Simulation summary

1. Bi solute at the Σ9(221)[1-10] STGB in bcc Mo, one solute per 0.89 nm² of boundary area: DFT-r2SCAN (remark: not checked against measurements) free-surface segregation energy from a substitutional site in bulk Mo (negative if bound) (solute left where the cleavage finds it) -3.88 eV